[DFT-r2SCAN] RhTi2Se4 (C2/m, monoclinic): average QTAIM charge of Rh = 0.22 e, average QTAIM charge of Ti = 1.60 e, average QTAIM charge of Se = -0.85 e
[DFT-r2SCAN] MgHfZn11 (C2/m): Hf 5d partial density of states at the Fermi level per eV per Hf atom = 1.01, Zn 3d partial density of states at the Fermi level per eV per Zn atom = 0.006
[DFT-r2SCAN] Cu2TiSn (Pmmn, orthorhombic): NN Cu–Cu separation = 2.53 Å, Cu–Sn nearest-neighbor distance = 2.63 Å, Cu–Ti nearest-neighbor distance = 2.71 Å
[DFT-r2SCAN] Ca2NiRh3Ga4 (P-4m2, tetragonal): ρ × λ (worst axis) = 25.2 ×10⁻¹⁶ Ω m²
[DFT-r2SCAN] Mg2AgIn (P4/mmm, tetragonal): Ag 4d partial density of states at the Fermi level per eV per Ag atom = 0.027, In 5s partial density of states at the Fermi level per eV per In atom = 0.12, In 5p partial density of states at the Fermi level per eV per In atom = 0.39
[DFT-r2SCAN] Rb2CuPu3O12 (P-1, triclinic): electron density-of-states effective mass = 1.9 m0, effective density of states at the conduction band edge at 300 K = 6.5e+19 cm^-3, energy distance to the next-lowest conduction band with the same spin orientation = 0.38 eV, exchange splitting between the conduction band minima of the two spin channels = 0.45 eV, hole effective mass = 5.2 m0, m_dh* = 4.4 m0
[DFT-r2SCAN] Ti2NbV (F-43m, cubic): ⟨V_Bader⟩(Ti) = 13.6 Å³, ⟨V_Bader⟩(Nb) = 23.4 Å³, ⟨V_Bader⟩(V) = 17.7 Å³
[DFT-HSE06] CaMg2Bi2 (P-3m1, trigonal): calculated minimum vertical gap between the valence and conduction bands = 1.12 eV, calculated band-gap energy (incl. SOC) = 0.51 eV, calculated lowest direct bandgap including spin-orbit interaction = 0.51 eV
[DFT-r2SCAN] Sr2AlSn (P21/m): Al–Sn nearest-neighbor distance = 2.80 Å, Sr–Al nearest-neighbor distance = 3.46 Å
[DFT-HSE06] Tl2Mn(H2P2O7)2·2H2O (P-1, triclinic): maximum magnitude of the atomic-sphere moment μ(Mn) = 4.29 μB
[DFT-HSE06] K3Ag2Zr4F23 (P21/c, monoclinic): maximum magnitude of the atomic-sphere moment μ(Ag) = 0.64 μB, maximum magnitude of the atomic-sphere moment μ(F) = 0.11 μB
[r²SCAN+rVV10] C26H26F2O2Ti (C2, monoclinic): volume = 9.0 Å3/atom
[DFT-r2SCAN] Zr3Rh2Pd (P4/mmm, tetragonal): Zr 4d partial density of states at the Fermi level per eV per Zr atom = 1.01, Rh 4d partial density of states at the Fermi level per eV per Rh atom = 0.66, Pd 4d partial density of states at the Fermi level per eV per Pd atom = 0.33
[r²SCAN+rVV10] Sr2CeHgS5 (Cmc21): ⟨V_Bader⟩(Sr) = 19.0 Å³, ⟨V_Bader⟩(Ce) = 18.3 Å³, ⟨V_Bader⟩(Hg) = 22.7 Å³, ⟨V_Bader⟩(S) = 28.5 Å³
[DFT-r2SCAN] Sc3Zn2 (P4/mmm): reflectance at 450 nm = 46 %, reflectance at 550 nm = 47 %, reflectance at 633 nm = 49 %, reflectance at 650 nm = 49 %
[DFT-r2SCAN] Sc2HfIr3Ge3 (Amm2, orthorhombic): λ_dip (reflectance) = 490 nm, reflectance R(λ_dip) = 41 %
[DFT-r2SCAN] Hf7Co2As2 (Imm2, orthorhombic): intraband plasma frequency = 3.04 eV, RMS Fermi velocity = 3.15 ×10⁵ m/s, electrical resistivity times electron MFP = 18.0 ×10⁻¹⁶ Ω m², min. plasma freq. = 1.25 eV, highest plasma frequency ω_p in any direction = 4.89 eV, resistivity × MFP along the best axis = 7.31 ×10⁻¹⁶ Ω m²
[DFT-r2SCAN] Y2Sc4In3C3 (C2/c, monoclinic): intraband plasma frequency = 2.55 eV, RMS Fermi velocity = 3.14 ×10⁵ m/s, electrical resistivity times electron MFP = 30.9 ×10⁻¹⁶ Ω m², min. plasma freq. = 0.92 eV, highest plasma frequency ω_p in any direction = 3.08 eV, resistivity × MFP along the best axis = 22.4 ×10⁻¹⁶ Ω m²
[DFT-r2SCAN] Ni4As3SeS4 (R3, rhombohedral) (remark: metallic, and in good metals electrons carry most of the heat): B/G = 1.63, longitudinal sound velocity v_L = 5.55 km s⁻¹, v_t = 3.22 km s⁻¹, Debye velocity = 3.58 km s⁻¹, Debye temperature T_D = 426 K, minimum lattice thermal conductivity = 1.1 W m-1 K-1
[r²SCAN+rVV10 shifted to the HSE06 gap] Cs2KAuO2 (P42/mnm, tetragonal): ordinary refractive index at 589 nm = 2.01, index of refraction along c at a wavelength of 589 nm = 1.97
[r²SCAN+U] K4CeAc3O8 (R-3m, rhombohedral): magnetization = 0.037 T
[DFT-r2SCAN] ZrAuInGa (Pmmm, orthorhombic): Fermi-level DOS including spin-orbit effects = 0.32 per eV per atom
[DFT-r2SCAN] antiperovskite Li3HTe: average electron effective mass = 0.75 m0
[DFT-r2SCAN] Ti4PTe5 (C2/m, monoclinic): intraband plasma frequency = 2.08 eV, RMS Fermi velocity = 2.99 ×10⁵ m/s, electrical resistivity times electron MFP = 36.2 ×10⁻¹⁶ Ω m², min. plasma freq. = 1.23 eV, highest plasma frequency ω_p in any direction = 3.01 eV, resistivity × MFP along the best axis = 17.6 ×10⁻¹⁶ Ω m²
[DFT-r2SCAN] TaMnGe (Pnma, orthorhombic): ⟨V_Bader⟩(Ta) = 15.1 Å³, ⟨V_Bader⟩(Mn) = 11.9 Å³, ⟨V_Bader⟩(Ge) = 17.0 Å³
[DFT-r2SCAN] Sc10Bi3Te3 (P-62m, hexagonal): E_f = -0.81 eV atom⁻¹
[DFT-r2SCAN] BaCaRu2Si2 (P4mm, tetragonal): reflectance at 450 nm = 38 %, reflectance at 550 nm = 39 %, reflectance at 633 nm = 37 %, reflectance at 650 nm = 36 %
[r²SCAN+rVV10 shifted to the HSE06 gap] C9H18CoN3OS2 (P-1, triclinic): long-wavelength refractive index = 1.89, ε_inf = 3.57, refractive index at 589 nm = 1.98, Δn(λ → ∞) = 0.171, optical birefringence at 589 nm = 0.272, photon energy at which the direct absorption coefficient reaches 1 μm⁻¹ = 2.88 eV
[DFT-HSE06] Cs3La3PuO8 (R-3m, rhombohedral): calculated band gap = 3.08 eV
[DFT-r2SCAN] SrAu4 (I4/mmm, tetragonal): N(E_F) = 0.26 per eV per atom
[r²SCAN+rVV10] Li2In2Te3S (C2, monoclinic): energy separation between the two highest valence bands = 0.18 eV
[DFT-r2SCAN] Ca2Ir5SnSi2 (P4/mbm, tetragonal): unscreened intraband plasma energy = 3.64 eV, minimum principal-axis bare plasma energy ħω_p,min = 2.52 eV, ħω of the lowest plasmon = 18.27 eV, solar absorptance α_s (opaque) = 41 %, fraction of daylight transmitted by a 10-nm-thick film = 28 %, width of the hyperbolic frequency range = 0.00 eV